{"compound": "Ba2NbMoO6", "space_group": "Fm-3m, #225", "method": "r2SCAN+U", "gain of a non-collinear order with the crystal held [meV per magnetic atom]": 0.0, "gain of a non-collinear order over the lowest collinear one [meV per magnetic atom]": 0.0, "gain of a non-coplanar order over the lowest flat or collinear one [meV per magnetic atom]": 0.0}